1. magnesium sulfide (MgS) (P63mc, #186), initialized in the P63mc phase: DFT-PBEsol lattice constant a 4.003 Å, lattice constant c 26.02 Å, density 2.074 g/cm³, mean distance to the nearest neighbour 2.446 Å, shortest distance from Mg to another atom 2.443 Å; vs expt.: MgS (cubic, Fm-3m): density = 2.68 g/cm³ (298 K)